gas-phase electron-impact dissociative ionization e + TaF₃(NH₂) → TaF₃⁺ + NH₂ + 2e by r2SCAN-D4//ωB97X-D3(BJ) (remark: not checked against measurements) → reaction threshold energy from thermochemistry at 0 K 11.82 eV
biaxially strained H-covered Si(001)-(2×1), ε = +1.5%, reaction H* + H* → H2(g) (recombinative desorption) at the two atoms of one dimer (Si-H and Si-H), 2.44 nm² slab cell by rev-vdW-DF2//r2SCAN+rVV10 (remark: r2SCAN+rVV10 missed its lab check on barriers) → activation barrier 2.51 eV, Ea,rev (from adsorbed products) 0.60 eV
wurtzite AlN with 12.5% Be and 12.5% Hf on the cation sublattice, 0 GPa, Al₃₆Be₆Hf₆N₄₈ quasirandom supercell, single configuration by r2SCAN+rVV10 (remark: linear only in small fields) → clamped static relative permittivity perpendicular to the c axis 9.35, ε∥(0) for E ∥ c at fixed strain 15.38
V_Ga decorated with H near the a-HfO₂/a-InGa₃Zn₂O₈ interface, 3.0 Å into the a-InGa₃Zn₂O₈ from interface 1 by TASK (remark: one site in one model; a metastable level in HSE06; the glass itself may hold the carrier; includes a wider rearrangement of the stack; the same calculation in HSE06 missed its lab check) → defect level (-1/-2) above EV of a-InGa₃Zn₂O₈ 0.36 eV
amorphous SiO₂ with 4.1 OH/nm², band of the O-H stretch of OH bonded to Si (one mode per cell) at the reacting site after the step O-H* + O-Hf(NEtMe)3* → (O)2Hf(NEtMe)2* + HNEtMe (earlier: Hf(NEtMe)4 binds at O-H and loses NEtMe as HNEtMe), lateral cell size 1.5 nm² by r2SCAN+rVV10 (remark: such values missed their lab check in r2SCAN+rVV10; one small patch, and a learned potential made the glass; the product may have lower forms) → harmonic vibrational wavenumber ν̃ 3761 cm⁻¹, fundamental frequency in the Morse oscillator model 3571 cm⁻¹, vibrational wavenumber in the harmonic approximation with hydrogen exchanged for deuterium 2738 cm⁻¹
Ag (Fm3̄m), point defect Al_Ag by LAK + defect scattering theory → residual resistivity per atomic percent in the dilute limit 3.12 μΩ cm per at.%
alpha-Si₃N₄, point defect Au_Si, 6c Wyckoff site, 4 N neighbors, mean distance 1.74 Å by r2SCAN with HSE06 band edges (remark: spin-orbit coupling matters here, and is left out; less sure for a partly filled d or f shell; the host's gap may be too narrow) → (1+/0) defect level above the top of the valence band 0.94 eV, (1+/0) defect level below the bottom of the conduction band 5.19 eV, (0/1-) defect level above the top of the valence band 2.02 eV, (0/1-) defect level below the bottom of the conduction band 4.11 eV, (1-/2-) defect level above the top of the valence band 2.87 eV, (1-/2-) defect level below the bottom of the conduction band 3.26 eV
elementary reaction C₂H₅* → CH₃* + CH₂* on the Sc–Si termination of ScSi(010) (indices for a cell with c < a < b) by r2SCAN+rVV10//rev-vdW-DF2 (remark: the same calculation in rev-vdW-DF2 missed its lab check) → forward barrier Ea,fwd, referenced to the adsorbed reactant 2.19 eV
SiMe3(NHSiMe3) adsorbed on W(110), with half a layer of O in threefold hollows (2×1), 0.88 intact molecules per nm² by r2SCAN+rVV10 → length of the shortest adsorbate-to-surface H-W bond 2.59 angstrom, largest Si-C bond length change upon adsorption 0.012 angstrom
gaseous SnHI⁺, doublet, cation of: hydridoiodotin by ωB97X-D3(BJ) → ω_1 (harmonic, 3 modes in ascending order) 251 cm⁻¹, ω_2 (harmonic, 3 modes in ascending order) 442 cm⁻¹, ω_3 (harmonic, 3 modes in ascending order) 1764 cm⁻¹
t-phase HfO₂ (P42/nmc) doped with 6.25% Al (cation-site basis) and 3.12% F (anion-site basis), 0 GPa, Hf₃₀Al₂O₆₂F₂ quasirandom supercell, single configuration by HSE06 (remark: the same calculation in r2SCAN+rVV10 missed its lab check; the tetragonal cell is distorted, and is tetragonal only on average; the cell is held, and may deform if free; functionals disagree widely) → mean static dielectric constant at fixed strain 51.7, lowest principal low-frequency permittivity at constant strain, electronic plus ionic 18.5, median principal value of the static relative permittivity tensor, constant strain 39.4, highest principal static relative permittivity at constant strain 97.1
RuAl (Pm-3m), H migration by the interstitial mechanism, no tunneling by r2SCAN + harmonic transition-state theory (remark: not checked against measurements) → diffusion coefficient ratio D(²H)/D(¹H) at 100 °C 0.55, diffusion coefficient ratio D(²H)/D(¹H) at 400 °C 0.65, diffusion coefficient ratio D(²H)/D(¹H) at 800 °C 0.69
monoclinic HfO₂ (P2₁/c), point defect Nᵢ, spin state with total moment 1 μB for defect charge -2 and 0 μB for defect charge -3 by HISS + one-dimensional multiphonon theory with HSE06 coupling (remark: one charge is never the lowest (negative U); the same atoms are lower as another defect; the carrier changes its orbital on the way; the host also self-traps holes; from an extrapolated curve; other routes probably dominate; such values missed their lab check badly, and real capture can be far faster) → direct NMP hole capture cross section, 300 K, charge state -3 4.8e-21 cm²
dipolar dissociation (DD) channel e⁻ + TiOI₂ → I⁻ + [TiOI]⁺ + e⁻ (gas phase) by ωB97M-V//ωB97X-D3(BJ) (remark: not checked against measurements) → reaction threshold energy from thermochemistry at 0 K 7.92 eV
gaseous SeCl3⁺, cation of: selenium trichloride by ωB97M-V//ωB97X-D3(BJ) → ground-state spin multiplicity (2S + 1) 1
rutile TiO2 with 2 Ga for Ti and 1 Mo for Ti in 8 formula units, lowest arrangement found, stress-free, space group Imm2, the ideal rutile cell's axes a ≤ b by r2SCAN+rVV10 (remark: not checked against measurements; undoped rutile TiO2 comes out much too soft; includes local shifts around the defects) → mean Ti polar displacement along the a axis 0.033 angstrom, polar displacement parallel to b averaged over titanium sites 0.033 angstrom, mean Ti polar displacement along the c axis 0.000 angstrom
subsurface interstitial F under the Si-terminated CoSi2(111) surface, 2.0 F atoms/nm², most stable site 2.58 to 5.16 Å deep by rev-vdW-DF2 → F z-coordinate relative to the top atoms of the clean slab (positive towards vacuum) -3.66 angstrom, distance from the fluorine atom to its nearest silicon neighbor 1.83 angstrom, distance from the fluorine atom to its nearest cobalt neighbor 1.95 angstrom, Bader net atomic charge Q(F) -0.95 e
Cu at the Σ3 (112)[1-10] symmetric tilt grain boundary in fcc Rh, most stable site, one solute atom per 0.71 nm² by r2SCAN → minimum Cu-Rh distance from the solute 2.57 angstrom, Bader partial charge of the Cu impurity atom 0.20 e, Voronoi volume of the Cu solute 13.6 Å^3
fluorine incorporated in place of oxygen in an amorphous In-Zn-O network (In-to-Zn ratio of 1 to 1), Fermi level at the conduction-band minimum, relative to ½F₂ and ½O₂ by DD-PBE0 (remark: a learned potential made the glass; not checked against measurements; some sites trap no further electrons) → standard deviation of the formation energy over sites, charge state +1 0.24 eV
the Σ83 (119)[1-10] symmetric tilt grain boundary in diamond-cubic C by HSE06 (remark: from thin grains and few k-points, so it can be tenths of an eV off; a lower structure may exist) → theoretical electronic band gap 5.52 eV, highest occupied level relative to the bulk valence band maximum -0.33 eV, lowest unoccupied level relative to the bulk conduction band minimum -0.16 eV
amorphous Al₂O₃ with 7.2 OH/nm², reaction O-H* + PCl3 → O-PCl2* + HCl, lateral cell area: 1.11 nm² by rev-vdW-DF2//r2SCAN+rVV10 (remark: r2SCAN+rVV10 missed its lab check on barriers; a lower path may exist; includes a surface proton's move; one patch of a glass that a learned potential made; other bonds change too; the slab has a lower form) → activation energy from the adsorbed state 0.79 eV
free-standing (110) slab of polar orthorhombic (Pca21) ZrO₂ with 8 cation layers, polar axis [001], 1 added O (peroxo) per side per 37 Å² cell by PBEsol on r2SCAN+rVV10 geometries (remark: not checked against measurements) → γ_surf (mean of both faces, relative to the crystal and free O2 at 0 K) 1.48 J m⁻², relative energy ΔE taking the bulk m-phase (P21/c) and isolated O₂ at 0 K as zero 481.1 meV per cation, energy of the uncleaved crystal above the bulk monoclinic phase (space group P21/c) 52.3 meV per cation, energy to add oxygen from O₂ to the adsorbate-free film as peroxide, per added atom (negative if downhill) -0.111 eV, magnitude of the vacuum-level step across the film 0.01 eV
outward O diffusion at IrAl(110) (Al/Ir termination), initial state: most stable subsurface site down to 2.15 Å, final state: most stable surface site, 2.0 O atoms nm⁻² by r2SCAN+rVV10 + harmonic transition-state theory on rescaled rev-vdW-DF2 geometries and vibrations (remark: not checked against measurements) → log₁₀[k(200 °C)/s⁻¹] 12.2, log₁₀[k(300 °C)/s⁻¹] 12.4, log₁₀[k(400 °C)/s⁻¹] 12.6
gas-phase dissociative electron attachment e⁻ + Mo(NtBu)2H → Mo(NtBu)2 + H⁻ by PBE0-D3(BJ)//ωB97X-D3(BJ) (remark: not checked against measurements; a ground state's spin is unsure) → reaction threshold energy from thermochemistry at 0 K 2.43 eV
the reaction Ta(CH3O)(NH3)* → Ta(NH3)* + CH3O* on N-terminated ε-TaN(10-11) by RPBE//rev-vdW-DF2 → forward barrier Ea,fwd, referenced to the adsorbed reactant 1.44 eV
a free-standing (100) film of 6 cation layers cut from non-polar orthorhombic (Pbcn) Hf0.5Zr0.5O2, indexed on a 4.9 × 5.7 × 5.2 Å cell, Hf and Zr in alternate planes, with 2 H2O taken up on each face per 30 Å² cell by PBEsol on r2SCAN+rVV10 geometries (remark: the same calculation in r2SCAN+rVV10 missed its lab check) → γ_surf (mean of both faces, relative to the crystal and free H2O at 0 K) -0.11 J m⁻², ΔE per adsorbed H₂O with respect to the clean film (negative when adsorption is favored) -1.822 eV
elementary step HCOOH* → HCO* + OH* on Mo(110) at an Cl precoverage of 8.9 nm⁻², simulation cell of 1.12 nm² in the surface plane by rev-vdW-DF2 (remark: this method missed its lab check on clean surfaces' barriers; the layer rearranges into a higher form than its reference, and a lower one may exist) → forward barrier Ea,fwd, referenced to the adsorbed reactant 0.89 eV, reverse activation barrier from the separately adsorbed products 1.60 eV, ETS − E(gas-phase reactant) 0.65 eV
Mg + Fe system (two neutral atoms in free space), lowest state found, referenced to the free atoms by scalar-relativistic MP2 (remark: not checked against measurements) → two-body interaction energy at 1.8 Å separation 2.204 eV, two-body interaction energy at 2 Å separation 0.788 eV, two-body interaction energy at 2.2 Å separation 0.094 eV, two-body interaction energy at 2.4 Å separation -0.207 eV
AlN (P6₃mc), ordered alloy with Mg on 1 of 8 Al sites, wurtzite-type, uncharged Al₇MgN₈ cell in space group P3m1, [0001] tensile loading with all other stresses relaxed to zero by r2SCAN → strain energy at 1% tensile strain 0.9 meV atom⁻¹, strain energy at 2.5% tensile strain 5.8 meV atom⁻¹, strain energy at 5% tensile strain 24.0 meV atom⁻¹, strain energy at 7.5% tensile strain 55.1 meV atom⁻¹, strain energy at 10% tensile strain 98.4 meV atom⁻¹, strain energy at 12.5% tensile strain 151.8 meV atom⁻¹
P substituting for Ni at the coincidence interface of NiAl(110) with Ta-terminated WC-type TaN(0001), solute coverage 1 atom per 1.51 nm², 13:20 coincidence cell, 16.1° rotation, TaN strained 1.5% and -0.6% by r2SCAN (remark: this method missed its lab check; an idealized interface, with no sites tried inside the TaN; the host has moments that may be an artifact; the conductor would break within itself first) → Rice-Wang change in cleavage work per impurity atom (negative when embrittling), impurity left on the TaN side of the cleaved interface -1.79 eV, W_sep(segregated) − W_sep(clean) per unit area, solute on the TaN fracture surface -0.19 J m⁻²
heavily boron-doped β-Ga₂O₃ (C2/m) with dopants occupying 8.33% of the gallium sites (3.2×10²¹ atoms/cm³), r2SCAN cell dimensions of the dopant-free crystal, periodic neutral dopants on 4-coordinate sites with O ligands, spin-orbit effects excluded by LAK on r2SCAN geometries (remark: not checked against measurements) → relative conduction band velocity at EF assuming one electron per dopant (doped over undoped, with the dopant-array band-folding correction) 0.97, Bloch spectral weight of the unfolded CB where EF would lie if each dopant donated one electron 88 %, B contribution to the conduction band at the energy reached by filling it with one electron per dopant 1.0 %, host CB weight on the substitution site before doping (at EF for one electron per dopant) 3.8 %
gas-phase ion-pair formation e⁻ + LaCl3(NCMe) → LaCl2(NCMe)⁺ + Cl⁻ + e⁻, NCMe: acetonitrile by PBE0-D3(BJ)//ωB97X-D3(BJ) (remark: not checked against measurements) → reaction threshold energy from thermochemistry at 0 K 6.84 eV